Simulation summary

[PET-OMAD-S (machine-learned potential)] Zr3Pt2NiGe3 [P3m1], biaxially strained by +0.5% in the (11-20) plane: strain-induced change in total energy = 0.671 meV per atom, avg. in-plane stress (+ = tension) = 1.171 GPa
[WC] Sb2SeO6 [Ccce]: conduction-band effective mass = 0.53 m_0